Computed values

formula; case; functional; remark; IIR per cell (E ⊥ surface) [km/mol]
(2×1) Si(001) with H termination everywhere else; band of the rock of CH3 bonded to Ge (2 modes per cell) at the reacting site after the step SiH3CH3(g) → SiH3* + CH3* (at the two atoms of one dimer (bare Ge and bare Ge)), 2.4 nm² supercell; GGA-PBEsol; "not checked against measurements; the product may have lower forms"; 0.2
a-SiO2 surface at a coverage of 4.1 OH/nm²; "band of the Si-O stretch of OH bonded to Si (mixed with the motion of the slab's own bonds; the lower in wavenumber of 2 such; one mode per cell) at the reacting site before the step O-H* + SiMe3Cl → O-SiMe2Cl* + CH4, 1.5 nm² supercell"; rev-vdW-DF2; "not checked against measurements; one small patch, and a learned potential made the glass; less sure, as it couples to atoms that were held"; 1.5